Computed values

Calculations on a surface Ru atom (bonded to H, O and 9 Ru; 1.1 Å below the adsorbate-free surface's top heavy atom; one of 2 alike) beside reacted SiH2Cl2 (split into ClHSi (on O and Ru), H (on Ru) and Cl (on Ru)) on Ru(0001), with a quarter layer of O in hcp hollows (2×2) (coverage 0.99 per nm²) with PBEsol ΔSCF on r2SCAN+rVV10 geometries (remark: its lab check passed, but had no case like this; other products may be lower) yield a core-level Ru 3d5/2 binding energy (from the Fermi level, calibrated to one measured line) of 280.00 eV and a core-level Ru 3d5/2 binding-energy shift (relative to the substrate's own line) of 0.01 eV.
Calculations on wurtzite AlN with 8.33% Mg and 4.17% Ta on the cation sublattice (σ = 0, Al42Mg4Ta2N48 SQS (one configuration), lowest path found for P reversal of 48 f.u., no constraint on the path) with r2SCAN+rVV10 yield a volume per cation site (at the transition state) of 21.74 Å³, a c/a ratio (at the transition state) of 1.599 and a computed band gap (at the transition state) of 2.78 eV.
With r²SCAN, we obtain for an O atom (bonded to 1 In, 1 Ga and 1 Zn; 3.92 Å from the defect) at interstitial H (charge -1; as a hydroxyl; nearest metals In at 2.5 Å, Zn at 2.6 Å, In at 2.6 Å, Ga at 2.8 Å and Zn at 2.8 Å) in amorphous InGaZnO4 (cooled at 3 K/ps) (remark: such values missed their lab check; a learned potential made the glass; it may ionize in a larger cell; metals trap two of the electrons, and in HSE06 such forms are almost never as stable as charge +1) a quadrupole coupling C_Q of ¹⁷O of 5.31 MHz and a field-gradient asymmetry η of 0.71.
Calculations on the reaction APTES → C9H22NO3Si* + H* (by N-H scission, opening one of the surface's Si-O bonds; APTES = (3-aminopropyl)triethoxysilane) on amorphous SiO2 with 4.1 OH per 100 Å² of surface (surface cell area 1.45 nm²) with ωB97M-V//r2SCAN+rVV10 (remark: not checked against measurements; one patch of a glass that a learned potential made; the slab has a lower form) yield a reaction energy (from the separated reactants to the adsorbed products) of -1.44 eV.
Calculations on a Ga atom (neighbours O at 1.80, 1.90 and 1.98 Å; nearest metal In at 2.99 Å; 1.69 Å from the defect) with the most spin in its sphere at an O vacancy holding one H (charge 0; as H on metal; the missing O was bonded to 3 In and 1 Zn; nearest metals Ga at 1.7 Å, In at 1.8 Å, In at 2.3 Å, Zn at 2.9 Å and In at 3.6 Å) in amorphous InGaZnO_x (In/Ga/Zn molar ratio 2/1/1) with r²SCAN (remark: not checked against measurements; a learned potential made the glass; this method's Ga and In couplings were 30 to 70% too small in two measured radicals; the isotropic part lacks core polarization; this form is never the stable one in HSE06) yield an isotropic ⁶⁹Ga hyperfine coupling of 2330 MHz, a principal ⁶⁹Ga hyperfine value (smallest in size) of 2262 MHz, a principal ⁶⁹Ga hyperfine value (middle in size) of 2265 MHz and a principal ⁶⁹Ga hyperfine value (largest in size) of 2462 MHz.
Calculations on pentanenitrile adsorbed on bare W(110) (1.13 nm² cell) with RPBE//r2SCAN+rVV10 (remark: not checked against measurements) yield a molecular adsorption energy (negative if bound) of -2.25 eV.
With rev-vdW-DF2, we obtain for the band of the symmetric Si-H stretch of SiH2 bonded to Cl and Ge (one mode per cell) at the reacting site after the step SiH2Cl2(g) → SiH2Cl* + Cl* (at two bonded surface atoms (bare Ge and bare Ge)) on otherwise H-passivated (110) surface of Si (1.3 nm² surface cell) (remark: not checked against measurements; the product may have lower forms) an infrared intensity (per cell, field normal to the surface) of 3.3 km/mol.
Calculations on octafluorocyclobutane adsorbed on 4H-SiC(0001), with one H on each top Si atom (coverage 1.02 per nm², intact) with rev-vdW-DF2//r2SCAN+rVV10 (remark: not checked against measurements) yield an adsorption energy (negative if bound) of -0.22 eV.
With PBE0-D3(BJ)/SMD//B3LYP-D4, we obtain for the oxidative attack of HO2⁻ on the Si–Si bond of the SiHF2–SiH3 cluster model of Si in water (stepwise oxidative pathway, 1 M etchant, 3 added explicit waters) (remark: this method missed its lab check; the vibrations don't confirm a saddle) a Gibbs energy of the third transition state relative to the separated reactants (Si-O forms and Si-O breaks, 25 °C) of 19.0 kJ/mol.
With PBEsol (partly with r2SCAN force constants) + T-matrix and Boltzmann transport, we obtain for Ca on the Ga site in beta-Ga2O3 (direction-averaged, octahedral Ga position, defect charge -1, carrier scattering of phonons omitted) (remark: the same calculation in r2SCAN missed its lab check on dopants that give free carriers; the defect's scattering is probably a little low) a lattice thermal conductivity at 300 K (1e17 defects/cm³) of 17.0 W/(m K), a lattice thermal conductivity at 300 K (1e18 defects/cm³) of 16.9 W/(m K), a lattice thermal conductivity at 300 K (1e19 defects/cm³) of 16.7 W/(m K), a lattice thermal conductivity at 300 K (1e20 defects/cm³) of 15.2 W/(m K) and a lattice thermal conductivity at 300 K (1e21 defects/cm³) of 9.70 W/(m K).
Calculations on a freestanding (10-10)-oriented α-Al2O3 (corundum structure, R-3c) film 12 cation layers thick (orientation given for a 4.8 × 4.8 × 13.0 Å bulk cell, each surface carrying 2 adsorbed NH3 per 62 Å²) with r2SCAN+rVV10 (remark: not checked against measurements) yield a mean bond length of NH2 bound to 2 cations (at the surface) of 1.97 Å, a mean Bader charge of NH2 bound to 2 cations (at the surface) of -0.79 e, a mean bond length of O bound to 2 cations (at the surface) of 1.76 Å, a mean Bader charge of O bound to 2 cations (at the surface) of -1.65 e, a mean bond length of O bound to 3 cations (at the surface) of 1.86 Å and a mean Bader charge of O bound to 3 cations (at the surface) of -1.64 e.
Calculations on O⁺ fragment ion production via e⁻ + FeO(OH)2 → Fe(OH)2 + O⁺ + 2e⁻ in the gas phase with ωB97M-V//ωB97X-D3(BJ) (remark: not checked against measurements; the double hybrid and the other functionals disagree) yield a thermochemical threshold energy at 0 K of 16.27 eV.
Calculations on the non-close-packed step running along [11-2] on the (111) surface of Al3Sc (L12 structure, unreconstructed, one layer high, from the vicinal (243) surface with terraces 8.6 Å wide, lowest-energy edge termination in PBEsol at midway chemical potentials, whose least coordinated atom is Sc with 6 neighbours, with 0.33 more Sc atoms per period than the crystal and its terraces would have) with PBEsol (remark: the same calculation in r2SCAN+rVV10 missed its lab check) yield a step formation energy per period (chemical potentials midway between the pure elements' limits) of 1249 meV, a step formation energy per length (chemical potentials midway between the pure elements' limits) of 125.2 meV/Å, a step formation energy per period (Al-rich, at pure Al's chemical potential) of 1563 meV and a step formation energy per period (Sc-rich, at pure Sc's chemical potential) of 935 meV.
With r2SCAN on r2SCAN+rVV10 geometries, we obtain for a surface Ir atom (bonded to 9 Ir, and to N of the adsorbate; 0.2 Å above the adsorbate-free surface's top heavy atom) beside reacted N2O (split into N2 (on Ir) and O (on Ir)) on pristine iridium (111) substrate (coverage 0.98 × 10¹⁴ cm⁻²) (remark: other products may be lower) a Bader charge of Ir (ground state) of 0.16 e and a Bader charge of Ir (with the core hole, counting its charge) of 0.01 e.
Calculations on an O atom (bonded to 3 In and 1 Zn; 3.66 Å from the defect) at interstitial H (charge -1; as H on metal; nearest metals Zn at 1.6 Å, In at 1.9 Å, In at 2.9 Å, Zn at 3.1 Å and In at 3.5 Å) in amorphous In-Zn-O with In:Zn = 5:1 with r²SCAN (remark: not checked against measurements; a learned potential made the glass; usually not the lowest form at this charge; without the cell's charged background, about 0.2 eV higher per unit of positive charge; with the core hole its sign may differ) yield an initial-state O 1s binding-energy shift (relative to its element's mean in the defect-free film) of 0.22 eV and an initial-state O 1s binding-energy shift (relative to the same atom without the defect) of 0.10 eV.
With r²SCAN, we obtain for an O vacancy holding one H in amorphous Ga-Zn oxide (Ga:Zn = 5:1) (H bound to Ga/Zn at 1.68/1.76 Å, q = 0, no O closer to H than the one at 2.43 Å) (remark: a learned potential made the glass) a Bader charge of H of -0.44 e.
Calculations on the in-layer Se interstitial in free-standing InSe monolayer with dielectric-dependent range-separated hybrid r2SCAN (remark: a charge is only barely stable) yield a most stable charge with Fermi level in mid gap of 0.00 e, a highest stable charge of 2 e and a lowest stable charge of 0.00 e.
With DD-PBE0 on HSE06 geometries, we obtain for Na on Ga's site in wurtzite GaN (space group P63mc) (charge 0, spin 1, about Cs symmetry) a net spin on all the Ga atoms of -0.04 electrons, a net spin on all the N atoms of 1.99 electrons and a net spin on all the Na atoms of 0.05 electrons.
Calculations on a gas-phase ligand-exchange intermediate (reactants CuI + AlH3, products CuH + AlH2I) (on the singlet surface, new bonds made with the old ones still present) with PBE0-D3(BJ)//ωB97X-D3(BJ) (remark: not checked against measurements) yield an enthalpy at 298 K relative to the separated reactants of -166.2 kJ/mol.
With ωB97M-V//ωB97X-D3(BJ), we obtain for gaseous Mn(CO)4 (name: tetracarbonylmanganese) (remark: a ground state's spin is unsure) a ground-state spin multiplicity of 2.
With r2SCAN-D4//ωB97X-D3(BJ), we obtain for the pre-reactive complex for MoOCl4 + cyclo-(OSiH2OSiH2) → MoO(OSiH2OSiH2Cl)Cl3 (gas phase) (singlet; second reactant: a molecular model of a siloxane ring of two Si; surface modeled: silica) (remark: not checked against measurements) an enthalpy at 298 K relative to the separated reactants of -70.0 kJ/mol.
With ωB97M-V//ωB97X-D3(BJ), we obtain for dissociative electron attachment to gas-phase Ru(CO)3(PH3) producing Ru(CO)3⁻ and PH3 (remark: not checked against measurements) a thermochemical threshold energy at 0 K of -0.10 eV.
Calculations on an O vacancy holding two H in amorphous In2O3 (average over sites) with HISS (remark: a learned potential made the glass; not checked against measurements) yield a reaction energy per H of filling the vacancy from H2 gas (negative if favourable) (charge 0 when empty and 0 when filled, Fermi level at the conduction band minimum) of 0.39 eV and a reaction energy per H of filling the vacancy from H2 gas (negative if favourable) (charge +2 when empty and 0 when filled, Fermi level at the conduction band minimum) of 0.58 eV.
With r²SCAN, we obtain for an O atom (of a hydroxyl; neighbours In at 2.29 Å (which has 6 O), In at 2.32 Å (5 O), In at 2.37 Å (4 O); H at 0.977 Å; 0.98 Å from the defect) at interstitial H (charge -1; as a hydroxyl; nearest metals In at 2.7 Å, In at 2.8 Å, In at 2.8 Å, Ga at 2.9 Å and Zn at 3.3 Å) in amorphous InGaZnO_x (In/Ga/Zn molar ratio 3/1/2) (remark: such values missed their lab check; a learned potential made the glass; it may ionize in a larger cell; metals trap two of the electrons, and in HSE06 such forms are almost never as stable as charge +1) a quadrupole coupling C_Q of ¹⁷O of -5.78 MHz and a field-gradient asymmetry η of 0.24.
Calculations on the third transition state in the aqueous cleavage of the Si-O bond of Si(OSiH3)2(OH)-OSiH3 (a cluster model of SiO2) by water (helped by ethylenediamine) (3 further explicit waters, etchant at 1 mol/L, associative path; at this point: Si-O breaks) with ωB97M-V/SMD//B3LYP-D4 yield a Si-O Wiberg bond order (bond to the leaving group) of 0.20, an intrinsic atomic orbital charge on the central Si of 1.87 e and an intrinsic atomic orbital charge on the leaving O of -1.02 e.
With r2SCAN+rVV10, we obtain for a top Y atom (originally bonded to 3 O and 3 F) carrying 1 HCOO (the surface has 1 F fewer) on fluorinated bixbyite Y2O3(111) with 3.1 F/nm² (1.94 nm² supercell) (remark: a state may be metastable) a Bader charge of the Y atom of 2.24 e, a total Bader charge of the ligands of -0.83 e, an outward displacement of the Y atom of -0.04 Å, a length of the Y atom's shortest bond to the surface of 2.16 Å and a number of the Y atom's remaining bonds to the surface of 5.
Calculations on the Σ9(5 5 11)/(1 1 13)[1-10] asymmetric tilt grain boundary of fcc rhodium with RPBE (remark: the same calculation in r2SCAN missed its lab check; may depend on the cell's size) yield a grain boundary energy of 1.065 J/m².
Calculations on a vacancy of N next to a vacancy of Si in beta-Si3N4 (space group P63/m) (charge +1, spin 1, on the N site with 3 Si at a mean 1.73 Å, about C1 symmetry, nucleus: Si with 4 N at 1.69 to 1.74 Å, 1.69 Å from the atom with the most spin) with r2SCAN on HSE06 geometries yield a net spin on the atom (in its Voronoi cell) of 0.009 electrons.
Calculations on gaseous AlMeI2⁺ (doublet, cation of: diiodo(methyl)aluminium) with ωB97X-D3(BJ) yield a Hirshfeld charge on the Al atom of 0.59 e, a Hirshfeld charge on the methyl ligand of -0.01 e, a Hirshfeld charge on each I atom of 0.21 e, a Hirshfeld spin population on the Al atom of 0.01, a Hirshfeld spin population on the methyl ligand of 0.00 and a Hirshfeld spin population on each I atom of 0.50.
Calculations on the reaction C2H2* → 2 CH* on Cu(111) with harmonic transition-state theory on rev-vdW-DF2 (remark: this method missed its lab check on barriers; the saddle has no imaginary mode on a rigid slab) yield a log10 of the forward rate constant in s⁻¹ (200 °C) of -8.5, a log10 of the forward rate constant in s⁻¹ (300 °C) of -4.8, a log10 of the forward rate constant in s⁻¹ (400 °C) of -2.1, a log10 of the backward rate constant in s⁻¹ (300 °C, per site at unit coverages) of 10.6 and a log10 of the reaction probability per collision from the gas (300 °C) of -8.9.
With HSE06, we obtain for a vacancy–F defect pair (V_O–F_O) in monoclinic HfO2 (charge 0, spin 1/2, on the O site with 4 Hf at a mean 2.20 Å and the O site with 3 Hf at a mean 2.08 Å, about C1 symmetry, nucleus: Hf with 5 O at 2.09 to 2.22 Å and 1 F at 2.21 Å, with the most spin) (remark: hardly checked against measurements for such a metal; the orbital term is left out, and may be large; the isotropic part lacks core polarization) an isotropic ¹⁷⁷Hf hyperfine coupling a of -13.2 MHz and an axial ¹⁷⁷Hf hyperfine coupling b (A∥ = a + 2b) of 8.25 MHz.
With r2SCAN+rVV10, we obtain for an unsupported 8-cation-layer (011) slab cleaved from ferroelectric o-Hf0.5Zr0.5O2 (Pca21) (polar axis c, Hf and Zr in alternate planes, at +3% biaxial strain, bare, faces named by its polarization as cut) (remark: not checked against measurements; the film left that phase as it relaxed, and what it became depends on the search) a mean bond length in cation layer 7 (counted from the polarization's positive face) of 2.136 Å and a mean bond length in cation layer 8 (counted from the polarization's positive face) of 2.118 Å.